Calculated properties

With optB88-vdW//rev-vdW-DF2, we obtain for the surface reaction MoO(OH)Cl2* + H* → MoOCl2* + H2O* on an Mo/Si-terminated tetragonal MoSi2(110) slab (remark: the same calculation in rev-vdW-DF2 missed its lab check; the saddle is only one stage's, and another may be higher; DFT didn't follow the whole path) a transition-state energy relative to the separately adsorbed reactants of 1.47 eV.